Calculated properties

MACE-MPA-0 (machine-learned potential) gives cubic BaTiO3 (space group Pm-3m) a VRH shear modulus G of 104.8 GPa, a Hill-averaged Young's modulus of 261.5 GPa, an elastic tensor component C11 of 285.3 GPa, an elastic tensor component C12 of 115.9 GPa and an elastic tensor component C44 of 120.9 GPa. When it is measured, the Young's modulus is 120 GPa (cubic, ceramic, above Tc), the C11 is 214 GPa (cubic), the C12 is 140 GPa (cubic) and the C44 is 119 GPa (cubic). When BaTiO3 (tetragonal, P4mm) is measured, the shear modulus is 67 GPa (polycrystal, 293 K, isotropic average from single-crystal data).
PBEsol predicts that AlGa2N3 (space group Imm2, no. 44) (biaxially strained by +1.5% in the (001) plane, cell otherwise fixed) (remark: without LO-TO splitting) has an ω_max(Γ) of 667 cm-1.
PBE predicts that BiAlPAs (space group Cc) (remark: doubtful: it includes the strain energy of another functional's geometry) has a formation energy from the elements of -0.12 eV per atom.
PBE gives TiAl3 (space group I4/mmm, no. 139) (constrained to the ZrAl3 lattice) an average nearest-neighbor distance of 2.838 angstrom and an average distance from the Ti site to its 12 nearest neighbors of 2.917 angstrom.
LDA gives PbSi5 (space group P3m1) an average DOS within approximately ±0.2 eV of the Fermi level of 0.159 states/eV per atom.
PBE gives a sheet of HfZrTiSe6 a lattice parameter along the a axis of 6.430 angstrom, an average nearest-neighbor distance of 2.617 angstrom and a thickness between the outermost atoms of 3.131 angstrom.
SevenNet-l3i5 (machine-learned potential) predicts that Mg2SiO4 (space group Fd-3m) has a formation energy from the elements of -2.74 eV per atom. In experiments on it, the formation enthalpy is -2127 kJ/mol (ringwoodite, 298 K).
PBE predicts that GaAl4P3As2 (space group Imm2, no. 44) (ε_biax = +2% in the (001) plane) has a harmonic average of the effective mass of holes over crystal directions of 0.263 m0, a strain energy of 6.186 meV per atom and a mean in-plane normal stress in the tension-positive convention of 2.246 GPa.